First-principles data

compound; functional; shortest interatomic distance across the interface [Å]; interfacial dipole [eV]
Pnnm PtGe2(110) on Pm-3m SrTiO3(100); r²SCAN+rVV10; 1.88; 2.85
ScNi2 (110)/Sr2Nb2O7 (010) interface; r²SCAN+rVV10; 2.04; 0.10